Computed values

When TiF4 adsorbed on α-cristobalite SiO2(101) with 4.9 × 10¹⁴ single silanols per cm² (molecular adsorbate, areal density 0.61 nm⁻²) is calculated with r2SCAN+rVV10 (remark: this method missed its lab check), the adsorption energy (negative if bound) is -1.09 eV.

We ran DFT-r2SCAN on an O atom (bonded to 2 In and 2 Zn; 3.31 Å from the defect) at interstitial H (charge -1; as H on metal; nearest metals In at 1.8 Å, Zn at 1.9 Å, In at 2.7 Å, Zn at 2.8 Å and Zn at 3.6 Å) in amorphous In-Ga-Zn oxide (In:Ga:Zn = 5:1:3) (remark: not checked against measurements; a learned potential made the glass; usually not the lowest form at this charge; without the cell's charged background, about 0.2 eV higher per unit of positive charge; with the core hole its sign may differ) and found that its initial-state O 1s binding-energy shift (relative to its element's mean in the defect-free film) is -0.14 eV and its initial-state O 1s binding-energy shift (relative to the same atom without the defect) is -0.17 eV.

We ran DFT-r2SCAN on an added oxygen atom in amorphous Ta36Si14N50 (mean over cells, most stable site half filled in equilibrium with ideal triplet O2 gas) (remark: not checked against measurements; the glass itself settled at a site, which makes this unsure; a cell of the glass isn't fully settled; a learned potential made the glass) and found that its log10 of the gas pressure in bar (25 °C) is -131.7, its log10 of the gas pressure in bar (100 °C) is -103.3 and its log10 of the gas pressure in bar (400 °C) is -53.0.

We ran harmonic transition-state theory on rev-vdW-DF2 on NH3* + O* → NH2* + OH* on Ru(10-15) (8.9 O/nm² precoverage) (A = 1.35 nm²) (remark: this method missed its lab check on clean surfaces' barriers; the layer rearranges into a higher form than its reference, and a lower one may exist; the search may have missed a lower arrangement of the layer) and found that its log10 of the forward rate constant in s⁻¹ (200 °C, per site at unit coverages) is 1.8, its log10 of the forward rate constant in s⁻¹ (300 °C, per site at unit coverages) is 3.8, its log10 of the forward rate constant in s⁻¹ (400 °C, per site at unit coverages) is 5.2 and its log10 of the backward rate constant in s⁻¹ (300 °C, per site at unit coverages) is 2.6.